First-principles data

r2SCAN meta-GGA predicts that HfZr3Pd4Ge4 (space group Cm) has a D(E) averaged from about 0.4 eV below to about 0.4 eV above EF of 0.252 states/eV per atom and a ZrPdGe–HfPdGe mixing energy (P63mc endmembers as reference) of -0.508 meV per atom.
BEEF-vdW gives the (001) surface of HfPd4Au4 (space group I4/mmm) (3.9 Å film) (remark: doubtful) a D(E) averaged from about 0.2 eV below to about 0.2 eV above EF of 0.286 states/eV per atom.
HSE06 hybrid DFT gives an Al2Y6C(111) slab (space group Fm-3m, no. 225) (16.6 Å thick film) (remark: doubtful: it includes the strain energy of another functional's geometry) a γ_surf of 1.04 J m-2.
PET-OMAD-S (machine-learned potential) predicts that an Ag atom occupying a Mg lattice site (Ag_Mg) in Cu2MgBa (space group R-3m, no. 166) (1/8 substitution) has an energy of substitution of -0.06 eV.
rMGGAC predicts that the (001) surface of VMo4 (space group C2/m) (8.0 Å film) has a calculated Eg of 0.00 eV.
HSE06 hybrid DFT predicts that NbNaS6 (space group Cc, no. 9) has a calculated widest band gap in the vicinity of the Fermi level of 2.564 eV and a calculated HOMO-LUMO energy gap ΔEHL of 2.564 eV.
r2SCAN meta-GGA gives a Pt atom occupying an Ag lattice site (Pt_Ag) in InAgIrMg (space group F-43m, no. 216) (1/8 substitution) (remark: doubtful) an energy of substitution of -1.17 eV.
DFT-LDA gives a neutral Ti-on-Mn antisite in TiMnO4 (space group Cccm) (36-atom cell) a total spin moment ms of the cell of 15 Bohr magnetons and a maximum site-projected spin moment of 2.820 Bohr magnetons.